{"formula": "AsNbZr", "sg": "No. 139", "case": "(001)-plane biaxial strain: -1.6%", "xc": "r2SCAN meta-GGA", "remark": "without LO-TO splitting", "highest phonon wavenumber at q = 0 (without LO–TO splitting) [cm⁻¹]": 291}
{"formula": "GeF4 (germanium(IV) fluoride)", "sg": "No. 217", "case": "pressurized to 3 GPa", "xc": "HSE06+D3", "remark": "without LO-TO splitting", "highest phonon wavenumber at q = 0 (without LO–TO splitting) [cm⁻¹]": 764}
{"formula": "Hf4GaSi", "sg": "I422", "xc": "r2SCAN meta-GGA", "remark": "without LO-TO splitting", "highest phonon wavenumber at q = 0 (without LO–TO splitting) [cm⁻¹]": 312}
{"formula": "BeCsP", "sg": "No. 194", "xc": "DFT (PBEsol)", "remark": "without LO-TO splitting", "highest phonon wavenumber at q = 0 (without LO–TO splitting) [cm⁻¹]": 585}
{"formula": "PbHgS2", "sg": "P-3m1", "xc": "PET-OMAD-S (machine-learned potential)", "remark": "without LO-TO splitting", "highest phonon wavenumber at q = 0 (without LO–TO splitting) [cm⁻¹]": 225}
{"formula": "NaKSeS", "sg": "P3m1", "xc": "DFT (PBEsol)", "remark": "without LO-TO splitting", "highest phonon wavenumber at q = 0 (without LO–TO splitting) [cm⁻¹]": 289}
{"formula": "CoPt2Al4", "sg": "R-3m", "xc": "DFT (PBEsol)", "remark": "without LO-TO splitting", "highest phonon wavenumber at q = 0 (without LO–TO splitting) [cm⁻¹]": 347}
{"formula": "At2Cl2Cs2Pb", "sg": "No. 139", "case": "-2% uniaxial strain parallel to [110]", "xc": "r2SCAN meta-GGA", "remark": "without LO-TO splitting", "highest phonon wavenumber at q = 0 (without LO–TO splitting) [cm⁻¹]": 124}